When an ordered monolayer of the carboxylic acid C7HF5O2 (R-COOH → RCOO* + H*, R = pentafluorophenyl, H* on a surface anion) on wurtzite ZnO, clean (101̄0) surface (2.39 molecules per nm², 2 per cell) is calculated with rev-vdW-DF2, the mean molecule–substrate bond count is 2 per molecule and the mean d(O_mol–Zn_surf) is 2.02 Å. We ran r2SCAN with HSE06 band edges on Ni_Si in diamond cubic Si (remark: unreliable, as a larger cell changes the relaxation energy greatly; this method missed its lab check on levels) and found that its Franck-Condon shift d_FC for capture of a hole by a center of charge -1 is 0.14 eV. We ran DFT-r2SCAN on monoclinic (P21/c) Hf0.5Zr0.5O2 with Ba on 6.25% of the cation sites and compensating vacancies on 3.12% of the O sites (clamped to the polar phase's (111) plane at +2% biaxial strain, in its own lowest orientation, one quasi-random Hf15Zr15Ba2O62 cell) (remark: not checked against measurements; the polar phase is strongly distorted) and found that its total energy difference with respect to the Pca2_1 ferroelectric film is -6.3 meV per formula unit. When a nearest-neighbor V_Ga–Te_As pair in ZB GaAs (charge -2, atom: Ga with 3 As at 2.44 to 2.45 Å and 1 Te at 2.63 Å, 2.6 Å from the defect) is calculated with r2SCAN ΔSCF (remark: such values missed their lab check, which had only other elements; one k-point can split like atoms by about 0.3 eV), the Ga 2p XPS chemical shift relative to the defect-free host is -0.31 eV, the initial-state component of the gallium 2p XPS chemical shift, referenced to the defect-free host is -0.29 eV and the core-hole screening component of the gallium 2p XPS chemical shift vs. the defect-free crystal is -0.02 eV. We ran PBEsol ΔSCF on r2SCAN+rVV10 geometries on a C atom (bonded to H and 2 C, and to Ta of the surface; C-C 1.38 to 1.46 Å, C-surface Ta 2.74 Å; one of 2 alike) of intact adsorbed CoCp2 on bare, distorted (100) surface of cubic TaN (coverage 0.65 per nm²) (remark: not checked against measurements; the thin slab distorts; the surface is metastable, as it has a lower form; partly dissociated, with a bond stretched by over 18%; the slab is probably too thin, so it may be 0.4 eV off) and found that its shift in C 1s core ionisation energy (binding energy plus adsorbate-free surface work function) relative to carbon attached to 4 H in CH₄ gas is -2.82 eV. When Be on Si's site next to P on Si's site in 4H-SiC [P63mc] (4H polytype, charge 0, spin 1/2, on the hexagonal site of Si and the quasi-cubic site of Si, about C1 symmetry, nucleus: Si with 4 C at 1.86 to 1.90 Å, 1.86 Å from the atom with the most spin, the highest in isotropic coupling's size of 3 such) is calculated with PBEsol on HSE06 geometries, the Voronoi atomic spin population ρ is 0.011 electrons. We ran HISS on an In vacancy near the interface of pseudomorphic In0.5Ga0.5As on InP(001) (6.7 Å into the InP from interface 1, at a site bonded to 4 P) (remark: one site in one model; a metastable level in HSE06; the defect moves or rebonds away from this site; the same calculation in HSE06 missed its lab check) and found that its (+3/+2) charge transition level above the VBM of In₀.₅Ga₀.₅As is 0.40 eV. We ran ωB97M-V/SMD//B3LYP-D4 on the oxidative attack of aqueous H₂O₂, accompanied by the F⁻ ion, on the Si–Ge bond of the SiGe model cluster SiH₂(OH)-GeH₃ (3 further explicit waters, etchant at 1 mol/L, its parts already together, multistep oxidation) (remark: this method missed its lab check) and found that its free energy of the pre-reaction complex with respect to the isolated reactants at 25 °C is 8.1 kJ mol⁻¹, its activation free energy ΔG‡ from the isolated reactants to TS1 at 25 °C (H transfer with formation of the Si-O bond) is 46.8 kJ mol⁻¹, its ΔG(INT1, adduct) at 25 °C relative to separated reactants is 41.2 kJ mol⁻¹, its ΔG(TS2, 2 H transfers) vs. separated reactants at 25 °C is 51.9 kJ mol⁻¹, its free energy of intermediate 2 (an adduct) with respect to the isolated reactants at 25 °C is 39.6 kJ mol⁻¹ and its TS3 Gibbs energy relative to the separated reactants at 25 °C (Ge-O formation, Si-Ge rupture, O-O rupture, H transfer) is 68.2 kJ mol⁻¹. When the Si–N scission of a water-solvated silicon nitride cluster (SiF₃-NHSiF₃) by HF in combination with the H₃O⁺ cation (3 further explicit waters, etchant at 1 mol/L, its parts already together, associative path) is calculated with PBE0-D3(BJ)/SMD//B3LYP-D4 (remark: this method missed its lab check; a structure keeps a stray imaginary mode), the Gibbs free energy change from the separated reactants to the product complex at 25 °C is -17.1 kJ mol⁻¹. When the transition state of the gas-phase addition Mo((CH3)3CN)2Cl2 + SiH2Cl2 → Mo(SiH2ClNC(CH3)3)((CH3)3CN)Cl3 (singlet path) is calculated with ωB97X-D3(BJ), the absolute value of the imaginary frequency is 51 cm⁻¹ and the Hirshfeld group charge Q of the atoms originating from the first reactant is 0.43 e. We ran DFT (LDA) on non-polar orthorhombic (Pbcn) HfO2 with Al on 3.12% of the cation sites and V on 3.12% of the cation sites (stress-free, one quasi-random Hf30AlVO64 cell) (remark: not checked against measurements) and found that its energy relative to the polar orthorhombic Pca2_1 phase is 82.0 meV per formula unit. We ran optB88-vdW//rev-vdW-DF2 on Si₃H₈ adsorbed on silicon-terminated PtSi(011) (lattice axes b < a < c) with a precoverage of 15.8 Si per nm² (1.58 nm² cell) (remark: the same calculation in rev-vdW-DF2 missed its lab check on clean surfaces; the search may have missed a lower arrangement of the layer) and found that its adsorption energy ΔE_ads (exothermic negative) is -0.66 eV and its adsorption energy difference from the bare surface (positive if weaker) is -0.07 eV. When BeTe [F4̄3m] (in tension along [100], other stresses relaxed) is calculated with DFT-r2SCAN, the volume change at 1% tensile strain is 0.5 %, the volume change at 2.5% tensile strain is 1.2 %, the volume change at 5% tensile strain is 2.4 %, the volume change at 7.5% tensile strain is 3.8 %, the volume change at 10% tensile strain is 5.3 % and the volume change at 12.5% tensile strain is 6.9 %. When Sr on Hf's site next to Ti on Hf's site in HfO2 [Pca21] (in its lowest form at each charge) is calculated with DFT-HSE06 (remark: the pair may not be bound; not checked against measurements), the trace of the relaxation volume tensor for q = -3, E_F at the VBM is 15.3 Å3 and the relaxation volume for q = -3, E_F at the CBM is 11.1 Å3. We ran DFT-r2SCAN on TiO₂ [I4₁/amd] (anatase structure, in tension along [110], other stresses relaxed) (remark: on a k-mesh that may miss the band edges; past the first instability in r2SCAN) and found that its calculated E_gap (tensile strain = 37.5%) is 1.14 eV, its calculated E_gap (tensile strain = 40%) is 1.09 eV, its calculated E_gap (tensile strain = 42.5%) is 1.05 eV, its calculated E_gap (tensile strain = 45%) is 1.02 eV, its calculated E_gap (tensile strain = 47.5%) is 0.98 eV and its calculated E_gap (tensile strain = 50%) is 0.92 eV. We ran RPBE//r2SCAN+rVV10 on the reaction HBr(g) → HBr(surface, split or whole) on tetragonal SrTiO₃(001) (SrO termination), clean at the outset, carrying 2.5 adsorbed HBr per nm² (1.21 nm² cell) (remark: not checked against measurements) and found that its coverage-averaged reaction energy, 0 → this coverage is -2.06 eV and its average ΔE of reaction over the coverage range from 0.8 per nm² to the present coverage is -1.88 eV. When an O atom (bonded to 2 In and 1 Ga; 3.99 Å from the defect) at an O vacancy with one H 3.5 Å away (charge -1; as H on metal; the missing O was bonded to 2 In and 1 Ga; the metals nearest to the vacant site are In at 1.7 Å, In at 1.8 Å, In at 2.1 Å, In at 3.0 Å and In at 3.6 Å) in amorphous In-Ga-Zn-O (In:Ga:Zn = 4:1:1) is calculated with LAK on r2SCAN geometries (remark: such values missed their lab check; a learned potential made the glass; it may ionize in a larger cell; metals trap two of the electrons, and in HSE06 such forms are almost never as stable as charge +1), the ¹⁷O NMR quadrupolar coupling parameter C_Q is 4.27 MHz. We ran DD-PBE0 on HSE06 geometries on a nearest-neighbor Ti_Al–Si_Al pair in wurtzite AlN (charge 0, spin 1, about C1 symmetry, nucleus: Ti with 4 N at 2.06 to 2.18 Å, part of the defect and with the most spin) (remark: transition-metal guests' couplings missed their lab check; much of the isotropic part may be the PAW potential's error; the orbital term is left out, and may be large) and found that its isotropic HFCC of titanium-47 is 31.1 MHz. When the reaction of Ti(CH₃)Cl₃ with SiH₂Cl₂ to form Ti(SiHCl₂)Cl₃ and CH₄ in the gas phase is calculated with PBE0-D3(BJ)//ωB97X-D3(BJ) (remark: not checked against measurements), the heat of reaction ΔH at 298 K is -6.6 kJ mol⁻¹. When an O atom (neighbours In at 2.05 Å (which has 4 O), In at 2.06 Å (5 O), In at 2.15 Å (6 O); 3.3 Å from the defect) at an O vacancy (charge +2; the missing O was bonded to 4 In; nearest metals In at 2.3 Å, In at 2.5 Å, In at 2.7 Å, In at 2.8 Å and Zn at 3.1 Å) in amorphous In-Zn mixed oxide with a molar In-to-Zn ratio of 1:1 (1 eV broadening, energy scale calibrated to ZnO's measured peak) is calculated with LAK with a full core hole on r2SCAN geometries (remark: not checked against measurements; a learned potential made the glass; includes a lasting rearrangement of the glass), the cross section at the 1st of 4 maxima in the O K-edge NEXAFS spectrum is 0.83 Mb, the O K-edge absorption cross section at the 2nd of 4 peaks is 0.64 Mb, the oxygen K-edge X-ray absorption cross section at peak 3 of 4 is 0.69 Mb and the O K-edge absorption cross section at the 4th of 4 peaks is 0.36 Mb. We ran B2GP-PLYP-D3(BJ)//ωB97X-D3(BJ) on the gas-phase ion-pair formation e⁻ + TeCl(OtBu) → TeCl⁻ + OtBu⁺ (rearranged) + e⁻ (remark: not checked against measurements) and found that its thermochemical threshold E_th(0 K) is 5.93 eV. When a Ga atom (in C2H6Ga; bonded to 2 C, and to 2 O of the surface) of the adsorbed product of the step O-H* + GaMe3 → O-GaMe2* + CH4 on hydroxylated monoclinic (1̄11) ZrO₂ with surface densities of 2.3 × 10¹⁴ cm⁻² terminal OH, 2.3 × 10¹⁴ cm⁻² bridging OH and 2.3 × 10¹⁴ cm⁻² H₂O (coverage 0.75 per nm²) is calculated with HSE06 ΔSCF on r2SCAN+rVV10 geometries (remark: its lab check passed, but had no case like this; its calibration, in a metal, may not carry over; the product may have lower forms), the Ga 2p3/2 binding energy (referenced to the vacuum level of the adsorbate-free surface, calibrated to one measured line) is 1121.76 eV. We ran DLPNO-CCSD(T)/CBS//B3LYP-D4 plus ωB97M-V/SMD solvation on the aqueous cleavage of the Si-B bond of SiH2(OH)-BH3⁻ (a cluster model of boron-doped silicon) by acid hydrolysis with H3O⁺ (3 further explicit waters, etchant at 1 mol/L, direct path with no adduct) (remark: this method missed its lab check; probably too high, as the hydronium must stay beside the bond) and found that its maximum Gibbs energy rise from the reactants or any minimum to a later transition state at 25 °C is 67.4 kJ mol⁻¹ and its log10 k (Eyring, per bond, k in s⁻¹, 25 °C, 1 M etchant) is 1.0. We ran ωB97M-V/SMD//B3LYP-D4 on the oxidation of the Si-C linkage of Si(OH)₂F-CH₂SiH₃ (a SiC or SiCO cluster model) by H₂O₂ and F⁻ anion in aqueous solution (3 further explicit waters, etchant at 1 mol/L, its parts already together, multistep oxidation) (remark: this method missed its lab check; probably too high, as this functional overestimates saddles with a long O-O bond) and found that its ΔG‡_TS2 vs. infinitely separated reactants, C-O formation, Si-C and O-O scission, H transfer, 25 °C is 141.5 kJ mol⁻¹.